Computed values

HSE run on α-Al2O3 [R-3c], Ir on Al's site, charge -2, spin 1, about C3 symmetry, nucleus: Ir with 6 O at 2.13 to 2.32 Å, part of the defect and with the most spin (remark: transition-metal guests' couplings missed their lab check; this charge is never the stable one; the orbital term is left out, and may be large; the isotropic part lacks core polarization; in a test radical the isotropic part was over 25% off the all-electron value) finished: anisotropic ¹⁹³Ir hyperfine constant b (A∥ = a + 2b) = -2.51 MHz